First-principles data

Task: estimate the r2SCAN meta-GGA result for orthorhombic Fe5NiPt6 (space group Cmmm, orthorhombic).
Answer: E_f -0.33 eV atom⁻¹

Task: estimate the SevenNet-l3i5 (machine-learned potential) result for Ca2Pb3O8 (space group C2/m).
Answer: E_f -1.56 eV atom⁻¹

Task: estimate the r2SCAN meta-GGA result for CdTi2Mo (space group P4/mmm).
Answer: E_f -0.13 eV atom⁻¹

Task: estimate the r2SCAN meta-GGA result for Ru3Ge (space group Fm-3m) (remark: doubtful).
Answer: E_f 0.15 eV atom⁻¹

Q: What does HSE06 hybrid DFT give for trigonal Al2Cu3NbNi2 (space group P3m1, trigonal) (remark: doubtful: it includes the strain energy of another functional's geometry)?
A: The E_f is -0.16 eV atom⁻¹.

Task: estimate the r2SCAN meta-GGA result for tetragonal Ag2PdY3 (space group P4/mmm, tetragonal).
Answer: E_f -0.54 eV atom⁻¹

Q: What does DFT-LDA give for FeCo3Ni2 (space group Amm2) (remark: doubtful: it includes the strain energy of another functional's geometry)?
A: The E_f is 0.02 eV atom⁻¹.

Q: What does r²SCAN+rVV10 give for tetragonal Al2AuPd (space group P4/mmm, tetragonal) (remark: doubtful: it includes the strain energy of another functional's geometry)?
A: The E_f is -0.59 eV atom⁻¹.

Task: estimate the MS1 result for rhombohedral AlHfS2 (space group R-3m, rhombohedral).
Answer: E_f -0.96 eV atom⁻¹

Task: estimate the PET-MAD-S 1.6+D3(BJ) (machine-learned potential) result for MgLa2Te4 (space group R-3m).
Answer: E_f -1.53 eV atom⁻¹

Task: estimate the GGA-PBEsol result for orthorhombic ordered Mg0.5Zn0.5Se (space group Aem2, orthorhombic) (remark: doubtful: it relaxed to a cell whose proportions differ from the given one's by over 8%).
Answer: E_f -0.93 eV atom⁻¹

Task: estimate the DFT-LDA result for PtSn3S6Se2 (space group C2) (remark: doubtful: it includes the strain energy of another functional's geometry).
Answer: E_f -0.48 eV atom⁻¹